Calculated properties

With r2SCAN meta-GGA, we obtain for LaLuO<sub>3</sub> [P3m1, No. 156] (biaxial ε<sub>∥</sub> = +1.6%, (11-20) plane) (remark: doubtful) a mean electron mass of 1.56 electron masses. With MACE-MPA-0 (machine-learned potential), we obtain for MnNi5Ga2 [I4/mmm] (remark: not the ground state) an elastic constant C11 of 294.9 GPa, an elastic constant C12 of 41.35 GPa, an elastic constant C13 of 153.5 GPa, an elastic constant C33 of 199.5 GPa and an elastic constant C44 of 106.5 GPa. With r2SCAN meta-GGA, we obtain for Pb2NbTaO6 [P4/mmm] (at 8 GPa) a volume of 12.9 Å³ per atom. Calculations on MgZn<sub>5</sub>Se<sub>4</sub>Te<sub>2</sub> [P31m, No. 157] with r²SCANh yield a calculated smallest direct gap of 2.348 eV. Calculations on α-BaCu<sub>2</sub>Se<sub>2</sub> with HSE06 hybrid DFT yield an onset of strong absorption (10 per μm) of 2.816 eV, a reflectance at 589 nm of 25.97 %, a refractive index at 589 nm of 3.072, an extinction coefficient at 589 nm of 0.136, a refractive index at 193 nm of 2.072 and an extinction coefficient at 193 nm of 1.442. With MACE-MPA-0 (machine-learned potential), we obtain for Cs<sub>2</sub>RbAsF<sub>6</sub> [Fm-3m, No. 225] (biaxial ε<sub>∥</sub> = +2.4%, (110) plane) an energy relative to the unstrained cell of 3.290 meV/atom and a mean in-plane stress, positive in tension of 0.910 GPa. Calculations on C<sub>4</sub>H<sub>5</sub>N<sub>3</sub>O<sub>5</sub> [P-1, No. 2] (at p = 1 GPa) with r²SCAN+D3(BJ) yield a longest distance from H to its first shell of neighbours of 1.075 Å and a change in volume of -5.040 %. With M08-HX, we obtain for spinel ZnGa<sub>2</sub>O<sub>4</sub> (biaxial ε<sub>∥</sub> = +1.5%, (001) plane) a calculated smallest direct gap of 8.022 eV. Calculations on ordered In<sub>0.8</sub>Ga<sub>0.2</sub>As<sub>0.2</sub>Sb<sub>0.8</sub> [Imm2, No. 44] (biaxial ε<sub>∥</sub> = +0.8%, (001) plane) with PET-OMat-S (machine-learned potential) yield an energy relative to the unstrained cell of 0.730 meV/atom and a mean in-plane stress, positive in tension of 0.429 GPa. Calculations on LaScPtPdZn<sub>4</sub> [Amm2, No. 38] with HSE06 hybrid DFT (remark: doubtful: it relaxed to a cell whose proportions differ from the given one's by over 8%) yield a calculated band gap of 0.00 eV. With DFT-LDA, we obtain for NbRu<sub>5</sub>Ge<sub>4</sub> [P4/mmm, No. 123] a volume of 13.7 Å³ per atom. Calculations on ordered Sr<sub>0.25</sub>Ca<sub>0.75</sub>Ag [P3m1, No. 156] with r2SCAN meta-GGA yield a volume of 32.7 Å³ per atom.